First-principles data

formula  space group  theory  Drude plasma energy ħΩ_p [eV]  r.m.s. Fermi speed [×10⁵ m/s]  ρ0λ product [×10⁻¹⁶ Ω m²]  lowest Drude plasma frequency [eV]  ωp,max [eV]  ρλ along the most favorable axis [×10⁻¹⁶ Ω m²]
Th2RuSe  R-3m  r2SCAN+rVV10  2.69  5.35  38.2  1.24  3.17  27.9